Calculations on V$_{4}$Mn$_{3}$GdO$_{12}$ (space group Im-3) with r2SCAN (remark: with most of the surface rearranged) yield a Wulff shape elongation of 1, a particle flatness (Wulff model) of 1, a mean specific surface energy of the Wulff polyhedron of 1.388 J m⁻², a formation energy ΔE$_{f}$ for a 5 nm crystallite of -2.509 eV/atom and a sphericity of the Wulff shape of 0.98. With r2SCAN+rVV10, we obtain for PtLiSb$_{2}$ (space group P-3m1) a Wulff shape elongation of 1, a particle flatness (Wulff model) of 1.34, a surface area fraction of the dominant form on the equilibrium crystal shape of 21 %, a mean specific surface energy of the Wulff polyhedron of 0.86 J m⁻², a formation energy ΔE$_{f}$ for a 5 nm crystallite of -0.421 eV/atom and a sphericity of the Wulff shape of 0.95. With r2SCAN, we obtain for Hf$_{2}$NiN$_{2}$ (space group I4/mmm) a Wulff shape elongation of 1, a particle flatness (Wulff model) of 1.19, a surface area fraction of the dominant form on the equilibrium crystal shape of 53 %, a mean specific surface energy of the Wulff polyhedron of 1.782 J m⁻², a formation energy ΔE$_{f}$ for a 5 nm crystallite of -1.377 eV/atom and a sphericity of the Wulff shape of 0.85. Calculations on Ti$_{2}$Ba$_{3}$O$_{6}$ (space group I4/mmm) with r2SCAN yield a Wulff shape elongation of 1, a particle flatness (Wulff model) of 2.115, a surface area fraction of the dominant form on the equilibrium crystal shape of 48 %, a mean specific surface energy of the Wulff polyhedron of 0.59 J m⁻², a formation energy ΔE$_{f}$ for a 5 nm crystallite of -3.011 eV/atom and a sphericity of the Wulff shape of 0.84. Calculations on SrCa2O3 (space group P-3m1) with r2SCAN yield a Wulff shape elongation of 1.003, a particle flatness (Wulff model) of 1, a surface area fraction of the dominant form on the equilibrium crystal shape of 100 %, a mean specific surface energy of the Wulff polyhedron of 0.69 J m⁻², a formation energy ΔE$_{f}$ for a 5 nm crystallite of -3.028 eV/atom and a sphericity of the Wulff shape of 0.81. With r2SCAN+rVV10, we obtain for GaZnNi (space group P4$_{2}$/mmc) a Wulff shape elongation of 1.11, a particle flatness (Wulff model) of 1, a surface area fraction of the dominant form on the equilibrium crystal shape of 27 %, a mean specific surface energy of the Wulff polyhedron of 1.63 J m⁻², a formation energy ΔE$_{f}$ for a 5 nm crystallite of -0.093 eV/atom and a sphericity of the Wulff shape of 0.96. With r2SCAN+rVV10, we obtain for Ba2N (space group R-3m) a Wulff shape elongation of 1, a particle flatness (Wulff model) of 1.006, a mean specific surface energy of the Wulff polyhedron of 0.35 J m⁻² and a formation energy ΔE$_{f}$ for a 5 nm crystallite of -0.536 eV/atom. Calculations on Zr4C2O (space group C2/m) with r2SCAN yield a Wulff shape elongation of 1.01, a particle flatness (Wulff model) of 1.18, a surface area fraction of the dominant form on the equilibrium crystal shape of 42 %, a mean specific surface energy of the Wulff polyhedron of 1.908 J m⁻², a formation energy ΔE$_{f}$ for a 5 nm crystallite of -1.196 eV/atom and a sphericity of the Wulff shape of 0.89.